MACE-MPA-0 (machine-learned potential) run on Cd₂PbS₃ [P-3m1] finished: formation enthalpy = -0.51 eV per atom
hybrid DFT (HSE06) run on Cd2Mg3S3Se2 [Imm2], +1.6% biaxial strain in the (010) plane, other dimensions held finished: calculated electronic band gap = 2.76 eV
BEEF-vdW run on Fe₃O₅Sr₂ [Immm] (remark: doubtful: it includes the strain energy of another functional's geometry) finished: formation enthalpy = -1.74 eV per atom
HSE06+D3 run on Zr5SSe9 [P3m1], -2% biaxial strain in the (0001) plane finished: εzz (z normal to the (0001) plane) = 0.757 %
MACE-MPA-0 (machine-learned potential) run on Hf₅Se₃Zr [R3] finished: formation enthalpy = -0.73 eV per atom
hybrid DFT (HSE06) run on VCl3, sheet (remark: doubtful: this k-mesh is coarse for a metal) finished: VBM depth below vacuum = 7.84 eV
HSE12 run on AsGa₄NP₂ [Cm], -3% uniaxial strain along [001] finished: calculated electronic band gap = 0.91 eV
PET-MAD-S 1.6 (machine-learned potential) run on NaHgTe [C2/m] (remark: doubtful: it relaxed to a cell whose proportions differ from the given one's by over 8%) finished: incompressibility = 11 GPa
SCAN run on CdHg₂O₄Zn [Cmmm] finished: calculated electronic band gap = 0.00 eV
optPBE-vdW run on γ-PdCl2 [P21/c] finished: incompressibility = 23 GPa
r²SCAN+rVV10 run on PtTaSe4 [C2/m] finished: formation enthalpy = -0.57 eV per atom
DFT-PBEsol run on N₂RbV [Fd-3m], on the lattice of CsVN2 finished: incompressibility = 101 GPa
QSGW run on bcc F₆S finished: calculated electronic band gap = 14.36 eV
DFT (LDA) run on AgZnNbO4 [I-4] finished: effective mass of electrons = 0.64 m_e
DFT-PBEsol run on Al₆AsP₄Sb [C222] (remark: doubtful) finished: effective mass of electrons = 0.30 m_e
DFT-PBEsol run on NbO₁₀SbTa₂ [Pm], +3% biaxial strain in the (010) plane finished: longest Nb bond length in the first coordination shell = 2.110 Å, εzz (z normal to the (010) plane) = 0.739 %
DFT (LDA) run on NbCu2CoAl2 [Pmma], +2% uniaxial strain along [010] finished: electronic density of states near the Fermi level (within about 0.4 eV) = 0.563 states/eV per atom, strain energy per atom = 1.248 meV/atom, longitudinal stress in uniaxial tension (+) or compression (−) = 1.535 GPa
HSE06+D3(BJ) run on IBrCl2 [P-1] finished: formation enthalpy = -0.39 eV per atom
PET-OMat-S (machine-learned potential) run on Ni4AuAl3 [P4/mmm] finished: single-crystal elastic constant C44 = 101.1 GPa, polycrystalline Poisson's ratio ν (Hill average) = 0.340, polycrystalline P-wave velocity = 5.325 km s⁻¹, transverse elastic wave velocity in the polycrystal = 2.623 km s⁻¹, elastic-constant Debye temperature TD = 377.2 K
PET-OMat-S (machine-learned potential) run on Au2Sn3Pb [Pn-3m] (remark: without LO-TO splitting) finished: highest-frequency Γ mode without LO–TO splitting = 113 cm⁻¹
TPSSh run on CsGaSe₂ [Immm], at 8 GPa finished: calculated minimum vertical band gap = 2.885 eV, median energy of optical transitions = 6.866 eV
hybrid DFT (HSE06) run on BaMgSr₂Te₄ [P-1] finished: calculated electronic band gap = 2.11 eV
rev-vdW-DF2 run on Pt₂S₆Ti [R-3] finished: effective mass of electrons = 1.46 m_e
r²SCAN+D3(BJ) run on ZrTaSn2S8 [P2/m], +1.2% biaxial strain in the (100) plane finished: V/N = 22.8 Å³ per atom
hybrid DFT (HSE06) run on CoNi₄Pt₃ [Imm2], +2% biaxial strain in the (100) plane (remark: doubtful: the cells may be in different spin or electronic states, so their differences needn't come from the stated change) finished: electronic density of states near the Fermi level (within about 0.2 eV) = 0.315 states/eV per atom, DOS spin polarization near EF = -30.49 %, maximum spin magnetic moment on a single atom = 2.338 μ_B
hybrid DFT (HSE06) run on O₄SiZn₂-V [Imma], +1.5% biaxial strain in the (001) plane finished: calculated electronic band gap = 4.10 eV; vs measured: unstrained O4SiZn2 (willemite, R-3): band gap = 5.4 eV
vdW-DF-C09 run on Al₂C₂Cr₃Mo [P3m1], +1% biaxial strain in the (10-10) plane finished: electronic density of states near the Fermi level (within about 0.2 eV) = 0.781 states/eV per atom
DFT (r2SCAN) run on LaO₄Y₂ [Cmcm] finished: V/N = 14.8 Å³ per atom
DFT (r2SCAN) run on LuO₄Sb [I4₁/amd] finished: formation enthalpy = -2.45 eV per atom
hybrid DFT (HSE06) run on AsK₂PSi [Ima2] finished: V/N = 28.6 Å³ per atom
hybrid DFT (HSE06) run on HfIrSn [Pnma] (remark: doubtful: it includes the strain energy of another functional's geometry) finished: relative total energy (P-62m phase taken as zero) = 193.0 meV/atom
hybrid DFT (HSE06) run on B₂Mo₂Ta [P4/mbm] finished: electronic density of states near the Fermi level (within about 0.2 eV) = 0.365 states/eV per atom